Calculated properties

With PET-OMat-S (machine-learned potential), we obtain for MnZn3SeTe3 (Amm2, no. 38) a softest optical mode frequency at q = 0 (negative if unstable) of 35.20 cm-1.